Relaxed structures from a DFT study of a Si vacancy near the interface of pseudomorphic Ge on Si(001)

They can include metastable forms and reference structures, such as a clean host or a free molecule. Learned potentials proposed many of the starting structures, and made any amorphous part.

A periodic cell (Ge120Si119, charge +1, net moment 1 μB), relaxed in r2SCAN:
239
Lattice="12.174 0 0 0 12.174 0 0 0 33.8162" pbc="T T T"
Ge 7.906 0.587 0.692
Ge 11.559 1.804 0.695
Ge 3.035 3.02 0.694
Ge 6.682 4.233 0.688
Ge 10.336 5.459 0.696
Ge 1.817 6.675 0.699
Ge 5.469 7.893 0.696
Ge 9.121 9.11 0.696
Ge 0.602 10.328 0.7
Ge 4.256 11.543 0.694
Ge 3.65 1.198 2.158
Ge 7.3 2.416 2.156
Ge 10.951 3.634 2.157
Ge 2.43 4.85 2.159
Ge 6.079 6.064 2.154
Ge 9.732 7.287 2.159
Ge 1.213 8.504 2.162
Ge 4.865 9.721 2.161
Ge 8.517 10.939 2.159
Ge 12.171 12.157 2.162
Ge 1.824 0.596 3.623
Ge 5.475 1.813 3.622
Ge 9.125 3.03 3.621
Ge 0.603 4.247 3.622
Ge 4.255 5.465 3.623
Ge 7.905 6.679 3.62
Ge 11.56 7.9 3.623
Ge 3.04 9.118 3.625
Ge 6.692 10.335 3.623
Ge 10.343 11.553 3.623
Ge 9.738 1.207 5.081
Ge 1.217 2.425 5.081
Ge 4.869 3.642 5.082
Ge 8.52 4.859 5.081
Ge 12.173 6.077 5.081
Ge 3.652 7.294 5.082
Ge 7.303 8.51 5.08
Ge 10.956 9.73 5.081
Ge 2.435 10.947 5.082
Ge 6.087 12.164 5.081
Ge 9.13 9.125 6.549
Ge 7.912 0.604 6.551
Ge 11.563 1.821 6.55
Ge 3.042 3.039 6.551
Ge 6.694 4.257 6.552
Ge 10.346 5.473 6.55
Ge 1.826 6.691 6.551
Ge 5.479 7.909 6.552
Ge 0.608 10.343 6.551
Ge 4.261 11.561 6.551
Ge 3.655 1.215 8.009
Ge 7.306 2.432 8.009
Ge 10.957 3.649 8.008
Ge 2.438 4.867 8.009
Ge 6.092 6.087 8.011
Ge 9.744 7.303 8.008
Ge 1.223 8.521 8.009
Ge 4.875 9.738 8.009
Ge 8.525 10.954 8.008
Ge 0.002 12.171 8.009
Ge 1.828 0.61 9.479
Ge 5.479 1.829 9.481
Ge 9.131 3.046 9.479
Ge 0.61 4.263 9.477
Ge 4.265 5.481 9.48
Ge 7.919 6.704 9.482
Ge 11.57 7.917 9.48
Ge 3.049 9.134 9.482
Ge 6.7 10.353 9.482
Ge 10.349 11.569 9.48
Ge 6.092 0.007 10.94
Ge 9.741 1.224 10.939
Ge 1.22 2.439 10.934
Ge 4.875 3.657 10.939
Ge 8.528 4.877 10.936
Ge 0.008 6.093 10.935
Ge 3.663 7.311 10.938
Ge 7.317 8.533 10.943
Ge 10.965 9.747 10.938
Ge 2.443 10.963 10.939
Ge 7.916 0.622 12.412
Ge 11.569 1.837 12.405
Ge 3.046 3.053 12.403
Ge 6.703 4.273 12.406
Ge 10.355 5.49 12.404
Ge 1.835 6.707 12.404
Ge 5.49 7.923 12.409
Ge 9.143 9.15 12.417
Ge 0.615 10.361 12.409
Ge 4.268 11.575 12.412
Ge 0.007 0.016 13.867
Ge 3.655 1.232 13.864
Ge 7.31 2.452 13.87
Ge 10.964 3.666 13.863
Ge 2.443 4.882 13.861
Ge 6.101 6.099 13.869
Ge 9.753 7.318 13.864
Ge 1.23 8.535 13.863
Ge 4.886 9.751 13.868
Ge 8.539 10.982 13.878
Ge 1.83 0.629 15.333
Ge 5.479 1.85 15.327
Ge 9.142 3.063 15.331
Ge 0.617 4.281 15.325
Ge 4.269 5.494 15.325
Ge 7.931 6.709 15.333
Ge 11.577 7.931 15.328
Ge 3.055 9.147 15.327
Ge 6.712 10.362 15.336
Ge 10.363 11.604 15.35
Ge 6.097 0.025 16.781
Ge 9.766 1.268 16.823
Ge 1.227 2.462 16.794
Ge 4.873 3.675 16.797
Ge 8.543 4.887 16.8
Ge 0.016 6.108 16.791
Ge 3.662 7.32 16.788
Ge 7.329 8.533 16.798
Ge 10.969 9.76 16.788
Ge 2.444 10.975 16.787
Si 7.921 0.635 18.189
Si 11.597 1.9 18.244
Si 3.044 3.073 18.207
Si 6.708 4.279 18.194
Si 10.374 5.502 18.212
Si 1.838 6.72 18.201
Si 5.491 7.927 18.192
Si 9.158 9.142 18.21
Si 0.616 10.374 18.192
Si 4.272 11.589 18.186
Si 0.007 0.031 19.544
Si 3.661 1.239 19.544
Si 7.323 2.459 19.549
Si 1.22 8.548 19.549
Si 4.878 9.758 19.533
Si 8.521 10.978 19.534
Si 11.019 3.745 19.637
Si 2.442 4.904 19.573
Si 6.102 6.105 19.551
Si 9.777 7.316 19.575
Si 1.83 0.64 20.903
Si 5.491 1.844 20.904
Si 9.154 3.075 20.913
Si 4.269 5.504 20.92
Si 7.933 6.708 20.906
Si 3.049 9.148 20.896
Si 6.698 10.358 20.896
Si 10.338 11.602 20.886
Si 11.607 7.932 20.961
Si 0.677 4.42 21.064
Si 3.636 7.329 22.248
Si 7.298 8.526 22.249
Si 10.93 9.778 22.233
Si 2.423 10.97 22.249
Si 6.084 0.006 22.254
Si 9.74 1.236 22.26
Si 1.23 2.469 22.271
Si 4.886 3.668 22.264
Si 8.563 4.897 22.268
Si 0.174 6.315 22.537
Si 7.912 0.605 23.61
Si 11.577 1.811 23.613
Si 3.059 3.046 23.624
Si 6.724 4.265 23.618
Si 10.403 5.507 23.639
Si 5.463 7.897 23.598
Si 9.124 9.123 23.608
Si 0.601 10.291 23.584
Si 4.256 11.552 23.604
Si 1.13 8.262 24.692
Si 4.841 9.708 24.95
Si 3.65 1.199 24.968
Si 7.3 2.425 24.97
Si 10.954 3.637 24.974
Si 2.41 4.845 24.972
Si 6.065 6.074 24.964
Si 9.692 7.29 24.985
Si 8.5 10.941 24.962
Si 12.169 12.131 24.958
Si 2.955 8.981 26.163
Si 1.817 0.568 26.309
Si 5.473 1.804 26.323
Si 9.126 3.024 26.325
Si 0.606 4.227 26.326
Si 4.237 5.45 26.308
Si 7.876 6.675 26.335
Si 11.569 7.861 26.265
Si 6.668 10.321 26.316
Si 10.336 11.536 26.314
Si 3.624 7.274 27.649
Si 10.963 9.697 27.644
Si 2.396 10.849 27.587
Si 9.729 1.19 27.677
Si 1.208 2.391 27.68
Si 4.856 3.625 27.675
Si 8.507 4.847 27.683
Si 12.159 6.058 27.669
Si 7.281 8.503 27.683
Si 6.072 12.143 27.675
Si 7.901 0.577 29.033
Si 11.554 1.792 29.038
Si 3.032 3.01 29.031
Si 6.682 4.233 29.037
Si 10.338 5.454 29.035
Si 1.812 6.664 29.026
Si 5.448 7.89 29.023
Si 9.131 9.095 29.016
Si 0.601 10.306 29.013
Si 4.223 11.494 28.981
Si 3.631 1.16 30.361
Si 7.293 2.404 30.392
Si 10.946 3.625 30.392
Si 2.422 4.84 30.389
Si 6.067 6.064 30.385
Si 9.729 7.279 30.392
Si 1.207 8.49 30.388
Si 4.851 9.711 30.386
Si 8.521 10.923 30.383
Si 12.168 12.135 30.384
Si 1.816 0.577 31.747
Si 5.459 1.782 31.733
Si 7.897 6.673 31.747
Si 6.687 10.319 31.741
Si 10.342 11.534 31.75
Si 9.12 3.017 31.753
Si 0.598 4.235 31.753
Si 4.247 5.451 31.751
Si 11.556 7.889 31.753
Si 3.03 9.104 31.753
Si 9.735 1.191 33.105
Si 1.21 2.408 33.103
Si 4.856 3.616 33.094
Si 8.51 4.847 33.104
Si 12.165 6.063 33.109
Si 3.642 7.279 33.108
Si 7.293 8.499 33.105
Si 10.95 9.714 33.111
Si 2.426 10.931 33.109
Si 6.082 12.145 33.101

A periodic cell (Ge120Si119, charge +2), relaxed in r2SCAN:
239
Lattice="12.174 0 0 0 12.174 0 0 0 33.8162" pbc="T T T"
Ge 7.913 0.625 0.671
Ge 11.563 1.838 0.685
Ge 3.04 3.051 0.682
Ge 6.692 4.27 0.674
Ge 10.345 5.488 0.682
Ge 1.821 6.701 0.685
Ge 5.47 7.914 0.671
Ge 9.123 9.14 0.68
Ge 0.604 10.356 0.688
Ge 4.259 11.572 0.681
Ge 6.083 6.094 2.15
Ge 4.865 9.741 2.148
Ge 8.518 10.971 2.148
Ge 12.17 0.009 2.157
Ge 3.649 1.224 2.154
Ge 7.3 2.445 2.15
Ge 10.952 3.663 2.156
Ge 2.432 4.876 2.157
Ge 9.734 7.314 2.153
Ge 1.213 8.528 2.157
Ge 1.824 0.618 3.611
Ge 5.476 1.835 3.607
Ge 9.125 3.053 3.608
Ge 0.605 4.27 3.611
Ge 4.259 5.487 3.609
Ge 7.907 6.704 3.607
Ge 11.559 7.921 3.61
Ge 3.04 9.138 3.61
Ge 6.691 10.357 3.602
Ge 10.342 11.575 3.609
Ge 6.083 0.007 5.081
Ge 9.734 1.226 5.085
Ge 1.214 2.443 5.086
Ge 4.867 3.66 5.084
Ge 8.517 4.878 5.083
Ge 12.169 6.095 5.086
Ge 3.649 7.312 5.085
Ge 7.3 8.531 5.081
Ge 10.951 9.748 5.085
Ge 2.432 10.964 5.085
Ge 7.908 0.616 6.539
Ge 11.561 1.835 6.539
Ge 3.041 3.053 6.539
Ge 6.692 4.27 6.54
Ge 10.342 5.486 6.539
Ge 1.822 6.704 6.539
Ge 5.475 7.923 6.539
Ge 9.125 9.139 6.539
Ge 0.604 10.356 6.539
Ge 4.258 11.574 6.54
Ge 12.17 0.009 8.019
Ge 3.651 1.227 8.018
Ge 7.301 2.443 8.018
Ge 10.952 3.66 8.019
Ge 2.432 4.878 8.019
Ge 6.083 6.095 8.018
Ge 9.733 7.311 8.018
Ge 1.213 8.529 8.019
Ge 4.867 9.748 8.02
Ge 8.516 10.963 8.02
Ge 1.825 0.618 9.471
Ge 5.477 1.835 9.475
Ge 9.126 3.053 9.474
Ge 0.605 4.269 9.471
Ge 4.259 5.485 9.474
Ge 7.908 6.703 9.475
Ge 11.559 7.92 9.471
Ge 3.04 9.137 9.472
Ge 6.692 10.356 9.479
Ge 10.343 11.575 9.472
Ge 10.95 9.747 10.949
Ge 2.434 10.964 10.95
Ge 6.088 0.012 10.957
Ge 9.736 1.227 10.953
Ge 1.217 2.444 10.95
Ge 4.869 3.66 10.956
Ge 8.516 4.878 10.956
Ge 12.168 6.094 10.95
Ge 3.648 7.31 10.953
Ge 7.296 8.525 10.957
Ge 7.914 0.625 12.416
Ge 11.565 1.837 12.404
Ge 3.041 3.051 12.408
Ge 6.693 4.268 12.416
Ge 10.344 5.486 12.408
Ge 1.82 6.701 12.404
Ge 5.471 7.911 12.416
Ge 9.124 9.14 12.406
Ge 0.605 10.356 12.4
Ge 4.26 11.57 12.406
Ge 0 0.008 13.875
Ge 3.652 1.222 13.879
Ge 7.313 2.452 13.901
Ge 10.959 3.661 13.883
Ge 2.427 4.876 13.883
Ge 6.073 6.084 13.901
Ge 9.733 7.314 13.881
Ge 1.212 8.529 13.874
Ge 4.867 9.743 13.884
Ge 8.519 10.967 13.884
Ge 1.824 0.613 15.331
Ge 5.476 1.831 15.338
Ge 0.606 4.268 15.343
Ge 7.91 6.705 15.338
Ge 11.562 7.924 15.331
Ge 3.036 9.135 15.332
Ge 6.693 10.354 15.341
Ge 10.35 11.575 15.332
Ge 9.146 3.066 15.357
Ge 4.24 5.47 15.357
Ge 6.079 0.005 16.813
Ge 9.749 1.223 16.813
Ge 1.214 2.433 16.807
Ge 4.846 3.631 16.829
Ge 8.541 4.904 16.829
Ge -0.001 6.103 16.807
Ge 3.637 7.313 16.813
Ge 7.305 8.53 16.815
Ge 10.961 9.751 16.805
Ge 2.424 10.959 16.804
Si 7.914 0.617 18.203
Si 11.574 1.829 18.223
Si 6.693 4.269 18.186
Si 10.368 5.542 18.25
Si 1.813 6.707 18.223
Si 5.47 7.92 18.206
Si 9.14 9.146 18.213
Si 0.606 10.355 18.219
Si 4.245 11.563 18.213
Si 3.018 2.994 18.251
Si 7.279 2.443 19.54
Si 6.107 6.094 19.541
Si 3.591 1.141 19.643
Si 10.954 3.673 19.554
Si 2.433 4.864 19.554
Si 9.794 7.393 19.641
Si 1.216 8.54 19.595
Si 4.861 9.746 19.565
Si 8.521 10.964 19.561
Si 12.169 12.169 19.595
Si 5.458 1.809 20.907
Si 9.098 3.085 20.885
Si 0.607 4.269 20.914
Si 4.288 5.451 20.885
Si 7.928 6.727 20.908
Si 3.052 9.113 20.948
Si 6.692 10.355 20.901
Si 10.33 11.595 20.943
Si 1.771 0.45 21.079
Si 11.613 8.084 21.076
Si 9.683 1.268 22.234
Si 3.704 7.266 22.237
Si 1.193 2.412 22.269
Si 4.868 3.639 22.259
Si 8.52 4.897 22.259
Si 0.021 6.125 22.27
Si 7.323 8.547 22.256
Si 6.062 12.162 22.255
Si 11.052 10.006 22.526
Si 2.33 10.699 22.539
Si 7.882 0.615 23.613
Si 11.514 1.82 23.594
Si 3.03 3.039 23.604
Si 6.694 4.268 23.607
Si 10.357 5.498 23.604
Si 1.873 6.718 23.597
Si 5.505 7.922 23.615
Si 9.139 9.184 23.624
Si 4.248 11.526 23.628
Si 1.371 8.742 24.69
Si 12.023 11.975 24.692
Si 3.618 1.193 24.95
Si 9.77 7.344 24.948
Si 7.278 2.439 24.964
Si 10.94 3.659 24.961
Si 2.448 4.877 24.962
Si 6.11 6.097 24.965
Si 4.913 9.739 24.991
Si 8.477 10.971 24.988
Si 1.714 0.492 26.146
Si 11.674 8.05 26.143
Si 5.446 1.821 26.313
Si 9.112 3.055 26.312
Si 0.607 4.269 26.293
Si 4.276 5.482 26.314
Si 7.942 6.717 26.313
Si 3.058 9.138 26.281
Si 10.332 11.573 26.278
Si 6.695 10.356 26.359
Si 1.179 2.369 27.575
Si 0.034 6.169 27.573
Si 10.973 9.752 27.624
Si 2.414 10.959 27.624
Si 6.07 0.013 27.685
Si 9.736 1.228 27.652
Si 4.863 3.649 27.669
Si 8.524 4.887 27.669
Si 3.651 7.308 27.653
Si 7.318 8.524 27.685
Si 7.913 0.615 29.019
Si 11.563 1.829 29.003
Si 3.009 3.009 28.971
Si 6.693 4.269 29.024
Si 10.378 5.529 28.969
Si 1.823 6.709 29.003
Si 5.474 7.923 29.02
Si 9.157 9.136 29.012
Si 0.606 10.356 29.006
Si 4.23 11.576 29.011
Si 10.972 3.684 30.34
Si 2.414 4.853 30.34
Si 12.172 0.006 30.373
Si 3.637 1.224 30.375
Si 7.309 2.443 30.38
Si 6.077 6.093 30.38
Si 9.748 7.313 30.375
Si 1.213 8.53 30.372
Si 4.855 9.75 30.372
Si 8.53 10.961 30.372
Si 1.818 0.616 31.742
Si 5.473 1.833 31.731
Si 9.144 3.068 31.718
Si 0.606 4.269 31.731
Si 4.242 5.47 31.718
Si 7.912 6.705 31.731
Si 11.567 7.922 31.742
Si 3.035 9.136 31.739
Si 6.692 10.356 31.727
Si 10.349 11.576 31.739
Si 6.084 0.007 33.089
Si 9.744 1.237 33.086
Si 1.212 2.444 33.096
Si 4.862 3.658 33.09
Si 8.522 4.88 33.09
Si -0.001 6.093 33.096
Si 3.64 7.299 33.085
Si 7.299 8.53 33.089
Si 10.954 9.748 33.099
Si 2.43 10.962 33.099

A periodic cell (Ge120Si119, charge +2), relaxed in r2SCAN:
239
Lattice="12.174 0 0 0 12.174 0 0 0 33.8162" pbc="T T T"
Ge 7.917 0.604 0.677
Ge 11.567 1.827 0.673
Ge 3.042 3.043 0.673
Ge 6.691 4.266 0.676
Ge 10.332 5.487 0.669
Ge 1.822 6.698 0.683
Ge 5.478 7.917 0.681
Ge 9.13 9.128 0.681
Ge 0.612 10.347 0.683
Ge 4.276 11.558 0.67
Ge 0.003 0.003 2.14
Ge 3.661 1.215 2.13
Ge 7.304 2.435 2.133
Ge 10.947 3.656 2.129
Ge 2.431 4.868 2.139
Ge 6.084 6.089 2.142
Ge 9.735 7.305 2.146
Ge 1.217 8.523 2.148
Ge 4.873 9.74 2.147
Ge 8.524 10.956 2.144
Ge 1.835 0.609 3.607
Ge 5.481 1.828 3.61
Ge 9.129 3.043 3.609
Ge 0.6 4.262 3.606
Ge 4.255 5.479 3.611
Ge 7.908 6.696 3.615
Ge 11.562 7.913 3.615
Ge 3.045 9.132 3.615
Ge 6.7 10.349 3.616
Ge 10.353 11.566 3.612
Ge 6.089 0.003 5.07
Ge 9.74 1.218 5.067
Ge 1.217 2.436 5.06
Ge 4.868 3.653 5.066
Ge 8.519 4.868 5.068
Ge 12.171 6.086 5.069
Ge 3.651 7.305 5.072
Ge 7.304 8.523 5.074
Ge 10.958 9.741 5.073
Ge 2.437 10.959 5.071
Ge 11.568 1.827 6.547
Ge 3.041 3.045 6.547
Ge 6.693 4.261 6.549
Ge 10.345 5.478 6.549
Ge 1.822 6.696 6.548
Ge 5.476 7.914 6.55
Ge 9.131 9.132 6.55
Ge 0.611 10.35 6.55
Ge 7.916 0.611 6.55
Ge 4.264 11.568 6.55
Ge 0.003 0.002 8.005
Ge 3.652 1.221 8.005
Ge 7.304 2.436 8.005
Ge 10.957 3.651 8.004
Ge 2.432 4.87 8.004
Ge 6.085 6.087 8.005
Ge 9.738 7.304 8.006
Ge 1.218 8.523 8.006
Ge 4.872 9.742 8.007
Ge 8.524 10.958 8.007
Ge 1.827 0.612 9.491
Ge 5.479 1.828 9.489
Ge 9.131 3.045 9.488
Ge 0.609 4.261 9.489
Ge 4.259 5.479 9.486
Ge 7.911 6.696 9.486
Ge 11.564 7.914 9.485
Ge 3.044 9.132 9.486
Ge 6.697 10.35 9.488
Ge 10.35 11.568 9.488
Ge 6.091 0.003 10.945
Ge 9.741 1.22 10.945
Ge 1.217 2.437 10.949
Ge 4.868 3.654 10.944
Ge 8.518 4.869 10.944
Ge 12.17 6.087 10.942
Ge 3.651 7.305 10.942
Ge 7.305 8.523 10.942
Ge 10.96 9.741 10.942
Ge 2.44 10.959 10.944
Ge 7.916 0.612 12.428
Ge 11.563 1.832 12.431
Ge 3.048 3.042 12.43
Ge 6.694 4.261 12.427
Ge 10.345 5.48 12.423
Ge 1.824 6.695 12.418
Ge 5.478 7.913 12.418
Ge 9.131 9.134 12.419
Ge 0.611 10.351 12.42
Ge 4.265 11.568 12.425
Ge 0.007 0.004 13.88
Ge 3.663 1.216 13.89
Ge 7.304 2.437 13.888
Ge 10.946 3.658 13.889
Ge 2.429 4.87 13.879
Ge 6.084 6.09 13.88
Ge 9.736 7.308 13.877
Ge 1.218 8.523 13.874
Ge 4.874 9.739 13.877
Ge 8.527 10.958 13.881
Ge 4.257 5.479 15.348
Ge 7.911 6.703 15.349
Ge 11.565 7.916 15.342
Ge 3.044 9.13 15.342
Ge 6.699 10.344 15.35
Ge 10.353 11.569 15.349
Ge 1.831 0.611 15.355
Ge 5.49 1.818 15.372
Ge 9.12 3.056 15.371
Ge 0.605 4.262 15.355
Ge 9.745 1.219 16.815
Ge 1.218 2.437 16.819
Ge 4.865 3.656 16.814
Ge 8.504 4.891 16.832
Ge 12.17 6.094 16.809
Ge 3.647 7.307 16.808
Ge 7.305 8.523 16.819
Ge 10.962 9.74 16.808
Ge 2.44 10.953 16.81
Ge 6.107 12.156 16.833
Si 7.943 0.588 18.242
Si 11.568 1.824 18.229
Si 3.043 3.052 18.227
Si 6.668 4.285 18.241
Si 10.348 5.493 18.226
Si 1.821 6.705 18.218
Si 5.469 7.916 18.22
Si 9.14 9.13 18.22
Si 0.614 10.342 18.218
Si 4.262 11.555 18.226
Si 7.305 2.437 19.548
Si 3.655 1.215 19.569
Si 10.955 3.66 19.57
Si 2.426 4.885 19.579
Si 6.029 6.111 19.616
Si 9.743 7.317 19.589
Si 1.218 8.523 19.585
Si 4.866 9.729 19.589
Si 8.58 10.935 19.617
Si 0.009 12.162 19.579
Si 1.828 0.607 20.931
Si 5.481 1.85 20.907
Si 9.129 3.023 20.908
Si 0.609 4.268 20.933
Si 7.899 6.698 20.923
Si 6.71 10.349 20.923
Si 4.176 5.54 21.014
Si 11.577 7.913 20.966
Si 3.032 9.133 20.966
Si 10.435 11.506 21.015
Si 6.125 0.032 22.249
Si 8.485 4.841 22.249
Si 9.764 1.203 22.273
Si 1.218 2.437 22.268
Si 4.846 3.67 22.273
Si 12.146 6.073 22.312
Si 7.305 8.523 22.283
Si 2.463 10.976 22.31
Si 3.484 7.359 22.451
Si 11.125 9.687 22.451
Si 7.937 0.61 23.622
Si 11.584 1.809 23.62
Si 3.026 3.064 23.62
Si 6.673 4.262 23.623
Si 10.299 5.425 23.598
Si 5.447 7.939 23.637
Si 9.163 9.107 23.637
Si 4.31 11.622 23.597
Si 1.553 6.792 23.903
Si 0.884 10.255 23.902
Si 3.653 1.246 24.977
Si 7.305 2.436 24.969
Si 10.956 3.626 24.978
Si 2.387 4.878 24.991
Si 6.073 6.099 24.968
Si 9.753 7.253 24.958
Si 4.856 9.793 24.957
Si 8.535 10.946 24.968
Si 0.048 12.169 24.989
Si 11.781 7.746 26.048
Si 2.827 9.298 26.045
Si 5.477 1.851 26.328
Si 9.132 3.02 26.328
Si 4.226 5.513 26.311
Si 7.914 6.681 26.323
Si 6.695 10.364 26.322
Si 10.383 11.532 26.31
Si 1.834 0.656 26.352
Si 0.6 4.215 26.353
Si 3.518 7.422 27.497
Si 11.091 9.624 27.498
Si 12.172 6.068 27.644
Si 2.436 10.977 27.641
Si 6.093 0.017 27.674
Si 9.754 1.186 27.673
Si 1.217 2.435 27.721
Si 4.855 3.685 27.674
Si 8.515 4.854 27.675
Si 7.304 8.523 27.652
Si 5.401 7.951 28.926
Si 9.208 9.095 28.926
Si 7.925 0.605 29.028
Si 11.559 1.811 29.045
Si 3.049 3.059 29.045
Si 6.684 4.266 29.029
Si 10.341 5.477 29.014
Si 1.82 6.717 28.981
Si 0.615 10.329 28.981
Si 4.267 11.567 29.012
Si 6.041 6.123 30.326
Si 8.568 10.922 30.326
Si 3.651 1.215 30.378
Si 7.304 2.435 30.382
Si 10.956 3.654 30.379
Si 2.437 4.9 30.368
Si 9.743 7.307 30.361
Si 1.218 8.523 30.364
Si 4.866 9.738 30.36
Si 12.171 12.144 30.368
Si 1.824 0.597 31.729
Si 5.481 1.819 31.739
Si 9.127 3.051 31.739
Si 0.611 4.274 31.729
Si 4.258 5.492 31.734
Si 7.886 6.716 31.697
Si 11.566 7.915 31.731
Si 3.043 9.13 31.731
Si 6.722 10.329 31.697
Si 10.35 11.553 31.734
Si 9.739 1.215 33.083
Si 1.217 2.435 33.075
Si 4.868 3.655 33.082
Si 8.502 4.888 33.068
Si 12.17 6.092 33.09
Si 3.651 7.31 33.094
Si 7.304 8.523 33.084
Si 10.958 9.735 33.094
Si 2.439 10.953 33.091
Si 6.105 12.157 33.069
